First-principles data

compound	space group	functional	V/N [Å3/atom]
hexagonal Lu<sub>4</sub>SnC<sub>2</sub>Bi	P-6m2	PET-OMat-S (machine-learned potential)	21.1